Simulation summary

isolated neutral Al–P atom pair, lowest-lying state found, central collision (b = 0), energy in the centre-of-mass frame by scalar-relativistic MP2 (remark: not checked against measurements) → distance of closest approach (at 1 eV) 1.669 Å, distance of closest approach (at 3 eV) 1.578 Å, distance of closest approach (at 10 eV) 1.394 Å, distance of closest approach (at 30 eV) 1.142 Å, distance of closest approach (at 100 eV) 0.832 Å, distance of closest approach (at 300 eV) 0.605 Å
an isolated pair of neutral I and Tl atoms, lowest electronic state found, head-on collision, by centre-of-mass energy by scalar-relativistic MP2 (remark: not checked against measurements) → distance of closest approach (at 300 eV) 1.051 Å, distance of closest approach (at 1000 eV) 0.787 Å, distance of closest approach (at 3000 eV) 0.577 Å
isolated neutral He–Xe atom pair, lowest-lying state found, central collision (b = 0), energy in the centre-of-mass frame by scalar-relativistic CCSD(T) (remark: the same calculation in r2SCAN missed its lab check on noble gases' repulsion below 80 eV) → distance of closest approach (at 1000 eV) 0.2928 Å, distance of closest approach (at 3000 eV) 0.1684 Å
isolated neutral Ti–In atom pair, lowest-lying state found, central collision (b = 0), energy in the centre-of-mass frame by scalar-relativistic Hartree-Fock (remark: not checked against measurements) → distance of closest approach (at 1000 eV) 0.606 Å, distance of closest approach (at 3000 eV) 0.4182 Å
isolated neutral Na–Ar atom pair, lowest-lying state found, central collision (b = 0), energy in the centre-of-mass frame by scalar-relativistic MP2 (remark: not checked against measurements) → distance of closest approach (at 1 eV) 2.128 Å, distance of closest approach (at 3 eV) 1.825 Å, distance of closest approach (at 10 eV) 1.509 Å, distance of closest approach (at 30 eV) 1.205 Å, distance of closest approach (at 100 eV) 0.842 Å, distance of closest approach (at 300 eV) 0.604 Å
isolated neutral Zr–Sb atom pair, lowest-lying state found, central collision (b = 0), energy in the centre-of-mass frame by scalar-relativistic PBE0 (remark: not checked against measurements) → distance of closest approach (at 1000 eV) 0.701 Å, distance of closest approach (at 3000 eV) 0.4965 Å
an isolated pair of neutral Al and Re atoms, lowest electronic state found, head-on collision, by centre-of-mass energy by scalar-relativistic LDA (remark: not checked against measurements; lacks spin-orbit coupling, which matters here) → distance of closest approach (at 1 eV) 1.785 Å, distance of closest approach (at 3 eV) 1.697 Å, distance of closest approach (at 10 eV) 1.520 Å, distance of closest approach (at 30 eV) 1.290 Å, distance of closest approach (at 100 eV) 1.021 Å
isolated neutral Ti–Cd atom pair, lowest-lying state found, central collision (b = 0), energy in the centre-of-mass frame by scalar-relativistic r2SCAN (remark: not checked against measurements) → distance of closest approach (at 300 eV) 0.827 Å, distance of closest approach (at 1000 eV) 0.602 Å, distance of closest approach (at 3000 eV) 0.4153 Å
an isolated pair of neutral Kr and Ta atoms, lowest electronic state found, head-on collision, by centre-of-mass energy by scalar-relativistic LDA (remark: not checked against measurements) → distance of closest approach (at 300 eV) 0.925 Å, distance of closest approach (at 1000 eV) 0.682 Å, distance of closest approach (at 3000 eV) 0.504 Å
isolated neutral Te–Ta atom pair, lowest-lying state found, central collision (b = 0), energy in the centre-of-mass frame by scalar-relativistic LDA (remark: not checked against measurements; lacks spin-orbit coupling, which matters here) → distance of closest approach (at 1 eV) 1.903 Å, distance of closest approach (at 3 eV) 1.852 Å, distance of closest approach (at 10 eV) 1.723 Å, distance of closest approach (at 30 eV) 1.526 Å, distance of closest approach (at 100 eV) 1.248 Å
an isolated pair of neutral Ne and As atoms, lowest electronic state found, head-on collision, by centre-of-mass energy by scalar-relativistic LDA (remark: not checked against measurements) → distance of closest approach (at 1000 eV) 0.4341 Å, distance of closest approach (at 3000 eV) 0.285 Å
isolated neutral K–As atom pair, lowest-lying state found, central collision (b = 0), energy in the centre-of-mass frame by scalar-relativistic LDA (remark: not checked against measurements) → distance of closest approach (at 1000 eV) 0.526 Å, distance of closest approach (at 3000 eV) 0.3552 Å
isolated neutral P–Ga atom pair, lowest-lying state found, central collision (b = 0), energy in the centre-of-mass frame by scalar-relativistic r2SCAN (remark: not checked against measurements) → distance of closest approach (at 1000 eV) 0.4842 Å, distance of closest approach (at 3000 eV) 0.322 Å
isolated neutral Ni–Rh atom pair, lowest-lying state found, central collision (b = 0), energy in the centre-of-mass frame by scalar-relativistic ωB97M-V (remark: not checked against measurements) → distance of closest approach (at 1000 eV) 0.605 Å, distance of closest approach (at 3000 eV) 0.4322 Å
isolated neutral Zr–Cd atom pair, lowest-lying state found, central collision (b = 0), energy in the centre-of-mass frame by scalar-relativistic r2SCAN (remark: not checked against measurements; r2SCAN's free Zr atom has a configuration that isn't the lowest in CCSD(T)) → distance of closest approach (at 1 eV) 2.269 Å, distance of closest approach (at 3 eV) 2.071 Å, distance of closest approach (at 10 eV) 1.781 Å, distance of closest approach (at 30 eV) 1.490 Å, distance of closest approach (at 100 eV) 1.179 Å
isolated neutral O–Pd atom pair, lowest-lying state found, central collision (b = 0), energy in the centre-of-mass frame by scalar-relativistic LDA (remark: not checked against measurements) → distance of closest approach (at 1000 eV) 0.4498 Å, distance of closest approach (at 3000 eV) 0.2926 Å
isolated neutral Rb–Pb atom pair, lowest-lying state found, central collision (b = 0), energy in the centre-of-mass frame by scalar-relativistic CCSD(T) (remark: not checked against measurements; lacks spin-orbit coupling, which matters here) → distance of closest approach (at 1 eV) 2.489 Å, distance of closest approach (at 3 eV) 2.272 Å, distance of closest approach (at 10 eV) 1.923 Å, distance of closest approach (at 30 eV) 1.598 Å, distance of closest approach (at 100 eV) 1.258 Å
isolated neutral Li–Bi atom pair, lowest-lying state found, central collision (b = 0), energy in the centre-of-mass frame by scalar-relativistic LDA (remark: not checked against measurements) → distance of closest approach (at 300 eV) 0.571 Å, distance of closest approach (at 1000 eV) 0.3691 Å, distance of closest approach (at 3000 eV) 0.2299 Å
an isolated pair of neutral He and Zr atoms, lowest electronic state found, head-on collision, by centre-of-mass energy by scalar-relativistic PBE0 (remark: not checked against measurements) → distance of closest approach (at 1 eV) 1.651 Å, distance of closest approach (at 3 eV) 1.436 Å, distance of closest approach (at 10 eV) 1.171 Å, distance of closest approach (at 30 eV) 0.911 Å, distance of closest approach (at 100 eV) 0.641 Å, distance of closest approach (at 300 eV) 0.4407 Å
isolated neutral Na–Lu atom pair, lowest-lying state found, central collision (b = 0), energy in the centre-of-mass frame by scalar-relativistic PBE0 (remark: not checked against measurements) → distance of closest approach (at 1 eV) 2.376 Å, distance of closest approach (at 3 eV) 1.986 Å, distance of closest approach (at 10 eV) 1.596 Å, distance of closest approach (at 30 eV) 1.289 Å, distance of closest approach (at 100 eV) 0.976 Å, distance of closest approach (at 300 eV) 0.731 Å
an isolated pair of neutral Zr and Pd atoms, lowest electronic state found, head-on collision, by centre-of-mass energy by scalar-relativistic LDA (remark: not checked against measurements) → distance of closest approach (at 1000 eV) 0.679 Å, distance of closest approach (at 3000 eV) 0.4804 Å
an isolated pair of neutral N and Pt atoms, lowest electronic state found, head-on collision, by centre-of-mass energy by scalar-relativistic MP2 (remark: not checked against measurements; lacks spin-orbit coupling, which matters here) → distance of closest approach (at 1 eV) 1.333 Å, distance of closest approach (at 3 eV) 1.296 Å, distance of closest approach (at 10 eV) 1.202 Å, distance of closest approach (at 30 eV) 1.060 Å, distance of closest approach (at 100 eV) 0.860 Å
isolated neutral As–Ba atom pair, lowest-lying state found, central collision (b = 0), energy in the centre-of-mass frame by scalar-relativistic PBE0 (remark: not checked against measurements) → distance of closest approach (at 1000 eV) 0.676 Å, distance of closest approach (at 3000 eV) 0.4758 Å
an isolated pair of neutral Cu and Rh atoms, lowest electronic state found, head-on collision, by centre-of-mass energy by scalar-relativistic CCSD(T) (remark: not checked against measurements) → distance of closest approach (at 1 eV) 1.799 Å, distance of closest approach (at 3 eV) 1.695 Å, distance of closest approach (at 10 eV) 1.508 Å, distance of closest approach (at 30 eV) 1.296 Å, distance of closest approach (at 100 eV) 1.048 Å, distance of closest approach (at 300 eV) 0.822 Å